Computed values

According to TASK, trigonal scandium indium nitride (ScIn2N3) (P-3m1) (-2.25% biaxial strain in the (0001) plane) has a theoretical minimum vertical band gap of 2.134 eV.